Calculations on WV2IrO8(010) surface (Imm2, orthorhombic) (9.9 Å thin film) with r²SCAN yield a magnetic moment of 0.19 μB per atom.
Calculations on a (0001) thin film of Ru4Co (around 11 Å thick, {111} surface in the parent cubic setting, substitutional Fe on the outermost Ru sites) with GGA-PBEsol (remark: doubtful) yield a magnetic moment of 1.18 μB per atom.
With r²SCAN, we obtain for MoFeCo3 (P1, triclinic) a magnetic moment of 1.46 μB per atom.
With r²SCAN, we obtain for Ti4Fe3Ir (P4/mmm, tetragonal) (remark: doubtful) a magnetic moment of 0.12 μB per atom.
With r²SCAN, we obtain for Co2IrPtAl12 (Pm, monoclinic) a magnetic moment of 0.18 μB per atom.
Calculations on MgCoCuO3 (Pmn2_1, orthorhombic) with GGA-PBEsol (remark: doubtful) yield a magnetic moment of 0.28 μB per atom.
With HSE, we obtain for FeCu4Se3S (Cm, monoclinic) a magnetic moment of 0.44 μB per atom.
Calculations on the (110) surface of ScIrCoSn (F-43m) (8.9 Å film) with mTASK yield a magnetic moment of 0.30 μB per atom.
Calculations on MnPdTe4(010) surface (C2/m, monoclinic) (8.0 Å thin film) with HSE yield a magnetic moment of 0.58 μB per atom.
With r²SCAN, we obtain for Eu2BiSb2 (Immm, orthorhombic) a magnetic moment of 2.72 μB per atom.
Calculations on a (100) thin film of Co3Pt2Ni4 (thickness: approx. 11 Å, indexing: ordered cell, substitution: Fe for outermost Ni) with HSE yield a magnetic moment of 1.35 μB per atom.
Calculations on Ti2Co3Pt3 (R-3m) with LDA (VWN) yield a magnetic moment of 0.33 μB per atom.